DFT results

Ba2InTiO6 [Fm-3m, no. 225] was studied in r2SCAN meta-GGA, where its spin wave stiffness equals 1130 meV Å² and its exchange stiffness equals 3.2 pJ/m.
Within r2SCAN meta-GGA, YNi7O12 [Im-3] is found to have a spin wave stiffness of 391 meV Å² and an exchange stiffness of 5.9 pJ/m.
Within r2SCAN+U, RbEu2Cl6 [P-31m] is found to have a spin wave stiffness of 2.7 meV Å² and an exchange stiffness of 0.05 pJ/m.
KNa2HgF6 [R3] was studied in r2SCAN meta-GGA, where its spin wave stiffness equals 74 meV Å² and its exchange stiffness equals 0.19 pJ/m.